HSE06 predicts that Au3In (space group Pm-3m) has a density of states within about 0.4 eV of the Fermi energy of 0.263 states/eV per atom and a highest Γ-point phonon frequency of the simulation cell of 140.2 1/cm.
BLYP gives ordered In0.5Al0.5BSbP (space group Pmm2) a density of states within about 0.4 eV of the Fermi energy of 0.347 states/eV per atom.
OFR2 gives Mo3S4Te4Ti (space group P3m1) (-1% strain applied along the [11-20] axis) a density of states within about 0.4 eV of the Fermi energy of 0.341 states/eV per atom.
PBEsol+SOC gives MnCoNi10 (space group C2/m) a density of states within about 0.4 eV of the Fermi energy of 1.297 states/eV per atom, a largest local magnetic moment (spin contribution) of 3.152 μB and a maximum magnitude of the site-projected orbital moment of 0.081 μB.
vdW-DF3-opt1 gives Cu2HgSSe2SnTe (space group Cm) a density of states within about 0.4 eV of the Fermi energy of 0.170 states/eV per atom.
r2SCAN+SOC gives La3Y3Bi3Te2Se (space group Cm) a density of states within about 0.4 eV of the Fermi energy of 0.474 states/eV per atom.
HSE06+D3(BJ) gives yttrium monochloride (space group C2/m) a density of states within about 0.4 eV of the Fermi energy of 0.844 states/eV per atom.
r2SCAN predicts that HfMnV2 (space group Immm) has a density of states within about 0.4 eV of the Fermi energy of 0.982 states/eV per atom and a highest Γ-point phonon frequency of the simulation cell of 272.4 1/cm.